CH2CHN adsorbed on Al/Ni-terminated NiAl(110) / rev-vdW-DF2 (remark: this method missed its lab check) / ΔE_f (vs. CH4(g), NH3(g), H2(g)): 2.28 eV
Fe single atom + V_S(top) in free-standing GaS monolayer, at the minimum-energy position / r2SCAN+rVV10 / Δz from the sheet mid-plane (positive upward): 0.17 Å / Bader charge on the Fe atom: -0.04 e / Fe magnetic moment (Hirshfeld): 1.90 Bohr magnetons / net magnetic moment (spin): 2 Bohr magnetons / minimum Fe–Ga distance: 2.30 Å